Computed values

one Si atom interacting with a free-standing 1H-WS2 monolayer containing one V_S on its top face by rev-vdW-DF2 on r2SCAN+rVV10 geometries (remark: barely checked against measurements) => binding energy (at its deepest site, against the free atom, positive if bound) 3.67 eV, energy relative to an adatom on the pristine sheet (at its deepest site) -2.31 eV
amorphous indium zinc oxide with an atomic In:Zn ratio of 1:5, O atom (bonded to 2 In and 2 Zn; 3.89 Å from the defect) at interstitial H (charge -1; as a hydroxyl; nearest metals Zn at 2.4 Å, Zn at 2.6 Å, Zn at 2.7 Å, Zn at 2.9 Å and Zn at 3.0 Å) by DFT (r2SCAN) (remark: such values missed their lab check; a learned potential made the glass; it may ionize in a larger cell; metals trap two of the electrons, and in HSE06 such forms are almost never as stable as charge +1) => quadrupole coupling C_Q of ¹⁷O 2.66 MHz, field-gradient asymmetry η 0.30